Calculated properties

HCOOH* → COOH* + H* on EtCp-precovered Ir(111) (1.2 EtCp/nm²) (in-plane cell area 1.61 nm²) was studied in r2SCAN+rVV10//rev-vdW-DF2 (remark: the same calculation in rev-vdW-DF2 missed its lab check on clean surfaces' barriers; any barrier to entering the layer is left out), where its transition-state energy relative to the gas-phase reactant equals -0.27 eV.